Q: What does HSE06 give for Cu$_{2}$CdSnTe$_{4}$ (space group #121) ([100] axis strained uniaxially by +3%)?
A: The computed band gap is 0.59 eV.